Computed values

[r2SCAN] Sc4SbPSe2 [P2/m]: unscreened plasma energy of free electrons = 3.89 eV, least unscreened plasma energy over polarisations = 3.29 eV, lowest plasmon = 17.44 eV, sunlight absorbed by an opaque piece = 60 %, daylight through a 10 nm film = 45 %, width of hyperbolic range = 0.09 eV
[r2SCAN] osmium digermanide [C2/m]: colour CIELAB (L*) = 74, colour CIELAB (a*) = -1, colour CIELAB (b*) = -2, colour CIELAB (C*) = 2
[r2SCAN] YCm4N5 [I4/m]: volume = 15.7 Å³ per atom
[r2SCAN] ruthenium tungsten selenide (RuW2Se4) [P-1]: electrons per atom (filled shells, Ru 4d) = 7.0, band centre from the valence band top (filled shells, Ru 4d) = -3.05 eV, electrons per atom (filled shells, W 5d) = 4.9, band centre from the valence band top (filled shells, W 5d) = -3.07 eV, electrons per atom (filled shells, Se 4p) = 4.3, band centre from the valence band top (filled shells, Se 4p) = -3.54 eV